monoclinic YbBO₃H (space group P2₁/c) was studied in DFT (r2SCAN), where its states at the Fermi level per eV per atom of its element (Yb 5d) equals 0.002, its states at the Fermi level per eV per atom of its element (Yb 4f) equals 0.56, its states at the Fermi level per eV per atom of its element (H 1s) equals 0.00, its states at the Fermi level per eV per atom of its element (B 2p) equals 0.001 and its states at the Fermi level per eV per atom of its element (O 2p) equals 0.002.

Within DFT (r2SCAN), monoclinic ordered Rb₀.₅K₁.₅MgSn (space group Pm) is found to have a formation energy of -0.24 eV per atom.

trigonal AgLiSiF₆ (space group P3̄1c) was studied in DFT (r2SCAN), where its nearest neighbours (Si–F) equals 1.70 Å, its nearest neighbours (Li–F) equals 2.00 Å and its nearest neighbours (Ag–F) equals 2.46 Å.

Within r2SCAN+U, monoclinic PuTl₂I₂Br₄ (space group C2/m) is found to have a volume of 38.6 Å³ per atom.